MACE-MPA-0 (machine-learned potential) gives RbK2LuBr6 (R3) a softest optical mode frequency at q = 0 (negative if unstable) of 34.32 cm^-1.

rSCAN predicts that L12 Ni3Pt (Pm-3m, #221) has an average volume per atom of 11.9 Å3/atom.

rVV10 predicts that TlBr2I (C2/m) (remark: without LO-TO splitting) has a top zone-centre optical mode of 153 cm^-1.

GGA-PBEsol gives ordered Ga0.4Al0.6As (Cm, #8) (at 2 GPa) an average volume per atom of 22.2 Å3/atom.

optB88-vdW gives LiPdRhZn (F-43m, #216) a theoretical bandgap energy of 0.00 eV.

r2SCAN+D4 gives AgF2Li (P6_3/mmc, #194) a softest optical mode frequency at q = 0 (negative if unstable) of 44.12 cm^-1, an average ε∞ of 3.171, a zero-frequency electronic refractive index (directional average) of 1.781 and a birefringence (ne − no) of -0.096.

PET-OMat-S (machine-learned potential) predicts that Mo2NSn (R3m, #160) (remark: without LO-TO splitting) has a top zone-centre optical mode of 391 cm^-1.

PET-OMat-S (machine-learned potential) predicts that Al4CoPt3 (R3, #146) (at 4.5 GPa) has a softest optical mode frequency at q = 0 (negative if unstable) of 97.59 cm^-1.

r²SCAN gives AlGaY (P-6m2, #187) (on the lattice of YAlSi) (remark: doubtful) a ρ0 × λ (∥ c) of 19.11 10⁻¹⁶ Ω m².

BEEF-vdW gives HfZr2Au (P4/mmm) a theoretical bandgap energy of 0.00 eV.

GGA-PBEsol predicts that CsLaO8Se2 (P-3m1, #164) (remark: doubtful) has a directionally averaged hole effective mass (harmonic mean) of 2.627 m₀.

LDA predicts that CuAuSn (F-43m) has a formation energy of -0.06 eV/atom.